First-principles data

Task: estimate the rVV10 result for a two-dimensional crystal of rhombohedral BiO$_{6}$PbTi$_{2}$ in R3, rhombohedral (2 ML).
Answer: density of states within about 0.2 eV of the Fermi level 0.171 states/eV per atom

Q: What does PET-OMat-S+D3(BJ) (machine-learned potential) give for monoclinic Al$_{2}$Ga$_{4}$S$_{3}$Se$_{3}$ in Cm, monoclinic?
A: The shear modulus (Hill average) is 19.32 GPa, the Young's modulus (Hill average) is 48.26 GPa, the highest zone-centre vibration of the computed cell is 425.1 cm⁻¹ and the Poisson's ratio (Hill average) is 0.249.

Q: What does DFT-PBE give for the (001) surface of rock-salt NbC in Fm-3m (17.9 Å film)?
A: The density of states within about 0.2 eV of the Fermi level is 0.393 states/eV per atom.

Task: estimate the GFN1-xTB (tight binding) result for tetragonal ordered Si$_{0.75}$Ge$_{0.25}$ in P$\bar{4}$m2, tetragonal.
Answer: highest zone-centre vibration of the computed cell 435.3 cm⁻¹ and energy of mixing from Ge and Si in the Fd-3m structure -71.61 meV/atom